First-principles data

[optB88-vdW//rev-vdW-DF2] the reaction cyclo[CCHCH2CHCHCHCHCH]* + O* → cyclo[CCCH2CHCHCHCHCH]* + OH* on Rh(100) (remark: the same calculation in rev-vdW-DF2 missed its lab check): reaction barrier referenced to the separately adsorbed reactants = 1.13 eV